First-principles data

compound  symmetry  theory  remark  net spin moment [Bohr magnetons per atom]
SrMn2O4  R-3m  r2SCAN+U+rVV10  the magnetic order is undecided  0.00
KNaS  P-62m  r2SCAN  -  0.00
V5SnB2  I4/mcm  PBE  -  0.00
NaMgSb  P4/nmm  PBE  -  0.00
TlY2Cl7  Cmmm  HSE06  -  0.00
RbLiO  P4/nmm  r2SCAN  -  0.00
WCr2Si6  Fmmm  r2SCAN  -  0.00
KScTe4  P4/nbm  r2SCAN  -  0.00
Ni2Pt3O8  R-3m  r2SCAN  -  0.00
BaCr2Cl6  Cmcm  PBE  -  0.89
silver(I) tellurite  P-3  PBE  -  0.00
Ni6U2O11  I4/mmm  r2SCAN+U  -  0.00
Tl2AgI3  R-3  HSEsol  -  0.00
Bi4FeS7  C2/m  r2SCAN  -  0.00
LiAlSn5  Imm2  r2SCAN  -  0.00
CN2S2Br2  P21/m  r2SCAN+D4  -  0.00
magnesium tellurite  R3c  r2SCAN+rVV10  -  0.00
Li2AlMoO4  P4_122  r2SCAN+U  -  0.00
CsFe(SO4)2  P-3  r2SCAN  -  0.00
GdScPt2  Pnma  r2SCAN  -  1.81
Si2ON2  I4/m  r2SCAN  -  0.00
Ba3Ta2O8  R-3m  r2SCAN  -  0.00
TlWF6  R-3m  r2SCAN  the magnetic order is undecided  0.12
Cs2Fe2V2O9  P-3m1  r2SCAN+U  -  0.00
Cs5CrP2H2  P4_2/m  r2SCAN+rVV10  -  0.30
scheelite-type potassium metaperiodate  -  HSE06  -  0.00
SrPrNiO4  Cmmm  r2SCAN  4f moments left out  0.00
PbThI6  P-31c  r2SCAN+rVV10  -  0.00
CsSr2TaNb2O8S2  P4/mmm  PBE  -  0.00
La2Cu2Tl  P4/mbm  PBE  -  0.00
Sm2LuO4I  Cmcm  PBE  4f moments left out  0.00
ordered Mg0.5Hg0.5O  R-3m  HSE06  -  0.00